InNa (Pm-3m) by DFT (PBE) (remark: doubtful) -> energy of mixing from Na and In in the Im-3m structure -80.32 meV/atom